Simulation summary

| crystal | symmetry | system | method | remark | result | experiment |
|---|---|---|---|---|---|---|
| Ge3Si3N8 | C2, monoclinic | neutral N monovacancy (site 4 of 4), 28-atom cell, from the pure elements | DFT (LDA) | doubtful: it includes the strain energy of another functional's geometry | E_form 4.92 eV | - |
| NiAs-type nickel bismuthide | - | (10-10) facet, 3.6 Å film | DFT-PBE | - | mean nearest-neighbour (NN) spacing 2.652 Å; vertical distance between the film's topmost and bottommost nuclei 2.105 Å; separation of the closest pair of atoms 2.622 Å | - |
| SnGeSTe | Cm, monoclinic | (010) facet, 6.3 Å film | DFT-PBE | - | E_vac − E_VBM 4.66 eV | - |
| Li3GaAlInO6 | Cm, monoclinic | - | MACE-MPA-0 (machine-learned potential) | - | E_f -2.23 eV atom⁻¹ | - |
| Ga6Te5S | - | nanosheet | HSE06@PBE | doubtful | E_vac − E_VBM 5.89 eV | - |
| carborundum (SiC) | P3m1, trigonal | P at the Si position (site 3 of 5), 1 in 20 | PET-OMAD-S (machine-learned potential) | - | substitutional energy 0.66 eV | - |
| CuAu-ordered Ga2PAs | P-4m2 | Hg substituting for Ga, 25% Hg | DFT-r2SCAN | - | c-axis length 5.796 Å; mean dopant–neighbour distance over the 4 closest atoms 2.581 Å; relative change in volume per atom 4.977 % | - |
| VS | Pnma | (100) surface, 8.8 Å film | DFT-PBE | - | work function Φ 4.98 eV | - |
| elemental phosphorus (P) | Cmce, orthorhombic | As at a substitutional site, 1 in 24 | PBEsol+D3(BJ) | - | density of electronic states g(E) within roughly 0.4 eV on either side of the Fermi level 0.090 states/eV per atom | - |
| Hf3S5Te | - | sheet | DFT-r2SCAN | - | EA 4.93 eV | - |
| GeSi3C3Sn | P3m1, trigonal | neutral Ge monovacancy, under -1.5% of biaxial strain in the (0001) plane (on the ordered crystal's own axes), 32-atom cell, from the pure elements | DFT-PBE | doubtful: it includes the strain energy of another functional's geometry | E_form -3.18 eV | - |
| SnSiGe2 | I-42d, tetragonal | Sb at the Ge position, 1 in 16 | DFT-r2SCAN | doubtful | substitutional energy 0.85 eV | - |
| Al4P3As | Cm, monoclinic | (010) facet, 3.9 Å film | DFT-HSE06 | - | theoretical energy band gap 2.90 eV | - |
| Ge4SSeTe2 | Pm, monoclinic | - | rev-vdW-DF2 | - | electron effective mass m* 0.22 mₑ | - |
| Cu2ScGaO4 | P-3m1, trigonal | - | DFT-HSE06 | - | theoretical widest band gap in the vicinity of the Fermi level 2.361 eV; theoretical energy of the lowest unoccupied state relative to the highest occupied state 2.361 eV | - |
| GaAlPSb | R3m, rhombohedral | (11-20) facet, 6.2 Å film | DFT-PBE | - | surface energy γ 0.54 J m⁻² | - |
| PbRu3O8 | Cmmm, orthorhombic | neutral O monovacancy (next to 1 O, 1 Pb and 2 Ru), 24-atom cell, from the pure elements | DFT-PBE | - | E_form 2.01 eV | - |
| alpha-cristobalite silicon(IV) oxide | - | (100) facet, 10.1 Å film | revTPSS | doubtful: it includes the strain energy of another functional's geometry | surface energy γ 2.01 J m⁻² | SiO2 (amorphous, fused silica): mean surface energy = 0.3 J/m² (approximate, solid-vapour) |
| Y2ScAlO6 | R-3, rhombohedral | neutral Al monovacancy, 40-atom cell | DFT-r2SCAN | - | theoretical widest band gap in the vicinity of the Fermi level 4.301 eV; theoretical energy of the lowest unoccupied state relative to the highest occupied state 0.000 eV | - |
| Zr2TiMoSi8 | P2, monoclinic | - | AM05 | - | volume per atom 14.7 Å³ per atom | - |
| Hf2SnGeO8 | Immm, orthorhombic | neutral O monovacancy (next to 1 Ge, 1 Hf and 1 Sn), 36-atom cell, from the pure elements | DFT-r2SCAN | - | E_form 4.73 eV | - |
| TiPdGe | P-62m, hexagonal | - | PET-MAD-S 1.6 (machine-learned potential) | - | E_f -0.71 eV atom⁻¹ | - |
| alpha-germanium(II) selenide | - | nanosheet, 1 layer | GLLB-SC | doubtful | electron effective mass m* 0.19 mₑ | - |
| W2RuIrO8 | Cmm2, orthorhombic | neutral Ir on the W site (site 2 of 2), 24-atom cell, from the pure elements | DFT-PBEsol | - | E_form 3.45 eV | - |